{"compound": "Cu-for-Si substitution at the Σ5 (310)[001] STGB of fluorite NiSi2", "system": "one impurity atom per 0.92 nm²", "method": "DFT (PBEsol)", "remark": "not checked against measurements", "E_seg,min (from a substitutional site in bulk NiSi2, negative if bound) [eV]": 0.32}